Calculated properties

AlAsSiS [P3m1]
functional: PET-OMAD-S+D3(BJ) (machine-learned potential)
remark: doubtful: it relaxed to a cell whose proportions differ from the given one's by over 8%
C44: 16.31 GPa
polycrystalline Poisson's ratio ν (Hill average): 0.244

VCoSb [F-43m], spins parallel
functional: MGGAC
magnetic moment: 0.33 μB/atom
experimental value: VCoSb (C1_b half-Heusler, F-43m): saturation moment per atom = 0.06 μB

rhombohedral Pb2AuO2I [R-3m]
functional: r²SCAN
formation energy from the elements: -0.83 eV atom⁻¹

tetragonal Pb5GeSe3S3 [P4/mmm]
functional: PBEsol
formation energy from the elements: -0.47 eV atom⁻¹

double perovskite Ba2YbTaO6
functional: MGGAC
remark: 4f levels left out
calculated electronic band gap: 4.16 eV

monoclinic MgCd3Hg2Te6 [C2]
functional: r²SCAN
mean atomic volume: 35.1 Å³/atom

rhombohedral Cu6Sn [R-3m]
functional: AM05
calculated electronic band gap: 0.00 eV

triclinic C8H9NSe [P-1], at 1.5 gigapascals
functional: r2SCAN+D3(BJ)
mean atomic volume: 9.2 Å³/atom

δ-NbN, at 1.5 gigapascals
functional: r²SCAN
Fermi-surface average of v_F: 9.039 10⁵ m/s
enthalpy with the P63/mmc phase taken as zero: -15.35 meV per atom

Li4CrFe3O8 [P2/m], -0.8% biaxial strain in the (001) plane
functional: CHGNet 0.3.0 (machine-learned potential)
strain energy: 0.939 meV per atom
avg. in-plane stress (+ = tension): -1.985 GPa

LuPd5Al4 [P4/mmm]
functional: r²SCAN
remark: doubtful
average DOS within approximately ±0.2 eV of the Fermi level: 0.361 states/eV per atom

trigonal Ga2Al2NP3 [P3m1], ε_[0001] = +3%, uniaxial
functional: LDA
calculated electronic band gap: 0.00 eV

monoclinic BaAg2GeS3Se [P2_1], (100) plane strained biaxially by -3%
functional: r²SCAN
mean atomic volume: 24.3 Å³/atom

monoclinic C6H8N2O4S [P2_1/m]
functional: r2SCAN+D3(BJ)
remark: doubtful
m_h* (harmonic average over directions): 7.034 m₀

tetragonal Ag2CoSiTe4 [I-4]
functional: HSE06
remark: not the ground state
crystallographic density D_x: 5.669 g cm⁻³
average nearest-neighbour interatomic distance: 2.610 Å
lattice parameter a: 6.316 Å
c-axis lattice parameter: 11.94 Å
mean bond length between the Co site and its 4 nearest neighbours: 2.628 Å

ScVTa2O8 [P2], -3% biaxial strain in the (001) plane
functional: r²SCAN
largest on-site spin moment: 1.818 μB
strain energy: 24.21 meV per atom
avg. in-plane stress (+ = tension): -11.36 GPa